Computed values

Calculations on the 193Ir nuclear gamma resonance (NGR) spectrum of Ba3Rh2IrO9 (R-3m, #166) with r2SCAN yield an Ir quadrupole splitting of 5.45 mm/s, a main component Vzz of the EFG tensor at Ir of 35.4 ×10²¹ V/m² and an Ir-site field-gradient asymmetry parameter of 0.00.

Calculations on the 193Ir nuclear gamma resonance (NGR) spectrum of Fe2Rh5Ir2 (P-1, #2) with r2SCAN yield an Ir quadrupole splitting of 0.32 mm/s, a main component Vzz of the EFG tensor at Ir of 1.96 ×10²¹ V/m² and an Ir-site field-gradient asymmetry parameter of 0.65.

Calculations on the 197Au Mössbauer spectrum of La2Ir2Au (Immm) with r2SCAN yield an Au quadrupole splitting of 4.39 mm/s, a main component Vzz of the EFG tensor at Au of 39.6 ×10²¹ V/m² and an Au-site field-gradient asymmetry parameter of 0.53.

Calculations on the 197Au nuclear gamma resonance (NGR) spectrum of AuIn2Se4 (I-4, #82) with r²SCAN+rVV10 yield an Au quadrupole splitting of -0.16 mm/s, a main component Vzz of the EFG tensor at Au of -1.53 ×10²¹ V/m² and an Au-site field-gradient asymmetry parameter of 0.00.